{"compound": "Pb2NbO2(SeO3)2Cl", "space_group": "P21", "method": "vdW-DF3-opt2", "ΔE_f [eV per atom]": -1.57}